Simulation summary

compound	symmetry	theory	result
orthorhombic Zr₄Ni₃Pt	No. 25	r2SCAN	mean Bader basin volume (Zr) 14.4 Å³; mean Bader basin volume (Ni) 18.8 Å³; mean Bader basin volume (Pt) 24.4 Å³
monoclinic ordered Y₃SiTe₁.₅Se₀.₅	No. 12	r2SCAN+rVV10	mean Bader basin volume (Y) 16.5 Å³; mean Bader basin volume (Si) 35.0 Å³; mean Bader basin volume (Te) 40.1 Å³; mean Bader basin volume (Se) 32.8 Å³
orthorhombic La₆Ni₂Pd	No. 71	r2SCAN	mean Bader basin volume (La) 28.5 Å³; mean Bader basin volume (Ni) 22.8 Å³; mean Bader basin volume (Pd) 35.6 Å³
monoclinic C₁₀H₁₀K₂O₈S₂	No. 14	r2SCAN+rVV10	mean Bader basin volume (K) 19.1 Å³; mean Bader basin volume (H) 4.5 Å³; mean Bader basin volume (C) 11.2 Å³; mean Bader basin volume (O) 17.7 Å³; mean Bader basin volume (S) 5.1 Å³
orthorhombic La₅Ge₂Sb₂	No. 64	r2SCAN+rVV10	mean Bader basin volume (La) 25.2 Å³; mean Bader basin volume (Ge) 33.4 Å³; mean Bader basin volume (Sb) 43.6 Å³
monoclinic LaAc₅P₆	No. 12	r2SCAN+rVV10	mean Bader basin volume (La) 23.1 Å³; mean Bader basin volume (Ac) 26.1 Å³; mean Bader basin volume (P) 35.5 Å³
triclinic Ag₂Au₅Zn₄	No. 2	r2SCAN	mean Bader basin volume (Ag) 16.8 Å³; mean Bader basin volume (Au) 21.4 Å³; mean Bader basin volume (Zn) 12.5 Å³
narsarsukite (Na₂TiSi₄O₁₁)	-	r2SCAN	mean Bader basin volume (Na) 8.7 Å³; mean Bader basin volume (Ti) 7.0 Å³; mean Bader basin volume (Si) 2.7 Å³; mean Bader basin volume (O) 17.0 Å³
monoclinic Tl₂Cu₂ZrSe₄	No. 12	r2SCAN	mean Bader basin volume (Tl) 29.6 Å³; mean Bader basin volume (Cu) 13.3 Å³; mean Bader basin volume (Zr) 13.7 Å³; mean Bader basin volume (Se) 28.3 Å³
rhombohedral HgSnSe	No. 160	r2SCAN+rVV10	mean Bader basin volume (Hg) 42.4 Å³; mean Bader basin volume (Sn) 30.8 Å³; mean Bader basin volume (Se) 32.3 Å³
triclinic C₈H₇N₃O₄	No. 2	r2SCAN+rVV10	mean Bader basin volume (C) 8.0 Å³; mean Bader basin volume (H) 3.5 Å³; mean Bader basin volume (O) 17.5 Å³; mean Bader basin volume (N) 14.8 Å³
rhombohedral CsLaIn₂Cl₆	No. 146	r2SCAN+rVV10	mean Bader basin volume (Cs) 39.3 Å³; mean Bader basin volume (La) 21.7 Å³; mean Bader basin volume (In) 33.7 Å³; mean Bader basin volume (Cl) 35.2 Å³
tetragonal TiFeZn	No. 107	r2SCAN	mean Bader basin volume (Ti) 10.6 Å³; mean Bader basin volume (Fe) 15.5 Å³; mean Bader basin volume (Zn) 15.6 Å³
trigonal CdGa₂Br₂Cl₆	No. 147	r2SCAN+rVV10	mean Bader basin volume (Cd) 16.1 Å³; mean Bader basin volume (Ga) 11.7 Å³; mean Bader basin volume (Br) 38.4 Å³; mean Bader basin volume (Cl) 30.1 Å³
cubic Fe₂VAl	No. 225	r2SCAN	mean Bader basin volume (Fe) 15.6 Å³; mean Bader basin volume (V) 9.2 Å³; mean Bader basin volume (Al) 4.8 Å³
rhombohedral Sc₂MgAu₄In	No. 166	r2SCAN	mean Bader basin volume (Sc) 10.8 Å³; mean Bader basin volume (Mg) 5.7 Å³; mean Bader basin volume (Au) 26.1 Å³; mean Bader basin volume (In) 18.4 Å³
orthorhombic AgClO₄·H₂O	No. 61	r2SCAN+rVV10	mean Bader basin volume (Ag) 18.9 Å³; mean Bader basin volume (H) 1.8 Å³; mean Bader basin volume (Cl) 5.4 Å³; mean Bader basin volume (O) 14.5 Å³
triclinic C₁₆H₁₀AgF₆N₄O₂Sb	No. 2	r2SCAN+rVV10	mean Bader basin volume (F) 16.2 Å³
tetragonal MgNiIn₄	No. 140	r2SCAN	mean Bader basin volume (Mg) 6.7 Å³; mean Bader basin volume (Ni) 18.3 Å³; mean Bader basin volume (In) 25.6 Å³
Pb2P3O10	Cm	r2SCAN	mean Bader basin volume (Pb) 19.9 Å³; mean Bader basin volume (P) 2.9 Å³; mean Bader basin volume (O) 15.1 Å³
Zn(H2SO4)2(HSO4)2	P21/c	r2SCAN+rVV10	mean Bader basin volume (Zn) 8.5 Å³; mean Bader basin volume (H) 1.3 Å³; mean Bader basin volume (S) 3.5 Å³; mean Bader basin volume (O) 15.8 Å³
Sr2GeAs2	P21/c	r2SCAN+rVV10	mean Bader basin volume (Sr) 20.0 Å³; mean Bader basin volume (Ge) 22.5 Å³; mean Bader basin volume (As) 37.3 Å³
Ce2RhN3	Immm	r2SCAN	mean Bader basin volume (Ce) 16.4 Å³; mean Bader basin volume (Rh) 15.0 Å³; mean Bader basin volume (N) 11.8 Å³
La2Ni2GeSi	P-6m2	r2SCAN	mean Bader basin volume (La) 22.3 Å³; mean Bader basin volume (Ni) 18.0 Å³; mean Bader basin volume (Ge) 22.9 Å³; mean Bader basin volume (Si) 22.0 Å³
C6H16Ag2Br4N2	P21/c	r2SCAN+rVV10	mean Bader basin volume (Ag) 22.4 Å³; mean Bader basin volume (C) 8.1 Å³; mean Bader basin volume (N) 10.1 Å³; mean Bader basin volume (H) 5.4 Å³; mean Bader basin volume (Br) 36.9 Å³
tetragonal La₄Y₁₅Sc	No. 123	r2SCAN	mean Bader basin volume (La) 37.5 Å³; mean Bader basin volume (Y) 33.0 Å³; mean Bader basin volume (Sc) 36.8 Å³
Mg5ZnSn4	P4/mmm	r2SCAN	mean Bader basin volume (Mg) 7.6 Å³; mean Bader basin volume (Zn) 30.4 Å³; mean Bader basin volume (Sn) 39.0 Å³
rhombohedral TiVC₂	No. 166	r2SCAN	mean Bader basin volume (Ti) 7.6 Å³; mean Bader basin volume (V) 7.5 Å³; mean Bader basin volume (C) 11.3 Å³
orthorhombic YMg₅Rh	No. 63	r2SCAN	mean Bader basin volume (Y) 18.4 Å³; mean Bader basin volume (Mg) 16.9 Å³; mean Bader basin volume (Rh) 49.5 Å³
orthorhombic Ag₃OsCl₈	No. 21	r2SCAN+rVV10	mean Bader basin volume (Ag) 18.9 Å³; mean Bader basin volume (Os) 13.3 Å³; mean Bader basin volume (Cl) 27.5 Å³
triclinic CsSb₂Br₇	No. 2	r2SCAN+rVV10	mean Bader basin volume (Cs) 38.9 Å³; mean Bader basin volume (Sb) 22.0 Å³; mean Bader basin volume (Br) 38.3 Å³
Ba2Cu2VF12	P-1	r2SCAN+U	mean Bader basin volume (Ba) 23.6 Å³; mean Bader basin volume (Cu) 8.7 Å³; mean Bader basin volume (V) 6.4 Å³; mean Bader basin volume (F) 13.2 Å³